formula & case & method & remark & result \\
\hline
NH$_{3}$ on the Si-terminated PtSi(011) surface (axes b < a < c) & - & r²SCAN+rVV10//rev-vdW-DF2 & the same calculation in rev-vdW-DF2 missed its lab check & chemisorption or physisorption energy (negative if bound) -1.42 eV \\
Rh(acac)3 adsorbed on Rh(111) precovered with 1.3 acac per nm² & 1.57 nm² cell, acac: acetylacetonate & optB88-vdW//rev-vdW-DF2 & the same calculation in rev-vdW-DF2 missed its lab check on clean surfaces & chemisorption or physisorption energy (negative if bound) -2.05 eV; ΔE$_{ads}$ relative to the clean surface (positive = weaker adsorption) 0.46 eV \\
SiH2(NEt2)2 adsorbed on Si(100)-(2×1), with one F on each dimer atom & coverage 0.42 per nm², intact & r²SCAN+rVV10 & not checked against measurements & E$_{slab}$+ads − E$_{slab}$ − E$_{ads}$,free -0.64 eV \\
NiCl$_{2}$ on the mixed aluminum/nickel-terminated NiAl (110) surface & - & rev-vdW-DF2 & this method missed its lab check & chemisorption or physisorption energy (negative if bound) -3.10 eV; energy of formation from Ni(s), HCl(g) and H$_{2}$(g) -1.67 eV \\
SiH$_{3}$ bound to hydroxylated α-Al$_{2}$O$_{3}$(0001), areal density of bridging OH 15.3/nm² & coverage 0.73 per nm², intact & r²SCAN+rVV10 & not checked against measurements & E$_{slab}$+ads − E$_{slab}$ − E$_{ads}$,free -0.30 eV \\
SiMe3Cl adsorbed on bare amorphous InGaZnO4 & coverage 0.86 per nm², intact & RPBE-D3//r²SCAN+rVV10 & not checked against measurements; one small patch, and a learned potential made the glass; at best metastable, as a reacted form is lower in r2SCAN+rVV10 & E$_{slab}$+ads − E$_{slab}$ − E$_{ads}$,free -1.03 eV \\
BH$_{3}$(ads) on Si$_{0.5}$Ge$_{0.5}$(100)-(2×1)-H, with two H per dimer, one on each atom & coverage 0.82 per nm², intact & RPBE-D3//r²SCAN+rVV10 & not checked against measurements; one random arrangement of the alloy; counts from the monomer, though the vapour can be largely dimers & E$_{slab}$+ads − E$_{slab}$ − E$_{ads}$,free -0.81 eV \\
AlHMe2 adsorbed on α-quartz SiO2(0001) with 9.7 geminal silanols per nm² & coverage 0.70 per nm², intact & ωB97M-V//r²SCAN+rVV10 & the same calculation in r2SCAN+rVV10 missed its lab check; counts from the monomer, though the vapour can be largely dimers & E$_{slab}$+ads − E$_{slab}$ − E$_{ads}$,free -1.11 eV \\